First-principles data

With PBEsol, we obtain for a Cd_In center in InSc2Mg (space group Cmcm) (1 in 12) a ΔE_sub of 0.56 eV.

With MACE-MPA-0 (machine-learned potential), we obtain for Ta substituting for V in Ca2VN3 (space group Cmc21) (1 in 6) a ΔE_sub of -0.71 eV.

Calculations on a Si_Pt center in Cu3Au-type Cu3Pt (1 in 8) with PBEsol yield a ΔE_sub of -0.23 eV.

Calculations on a Pb_Al center in AlGaBeSe4 (space group I-4) (1 in 8) with r2SCAN yield a ΔE_sub of 2.55 eV.

With mBEEF, we obtain for a Fe_Ir center (site 1 of 2) in Ir2SrP2 (space group P32) (1 in 18) (remark: doubtful: it includes the strain energy of another functional's geometry) a ΔE_sub of 0.95 eV.

Calculations on Sn substituting for B in Mg3BN3 (space group P4/mmm) (1 in 4) with r2SCAN yield a ΔE_sub of 6.25 eV.

Calculations on a W_Ti center (site 2 of 2) in Ti4ZrN2 (space group R-3m) (1 in 16) with LDA (remark: doubtful: it includes the strain energy of another functional's geometry) yield a ΔE_sub of 1.66 eV.

Calculations on Bi substituting for Sn in Sr4SnO6 (space group R-3c) (1 in 4) with r2SCAN+rVV10 yield a ΔE_sub of 3.26 eV.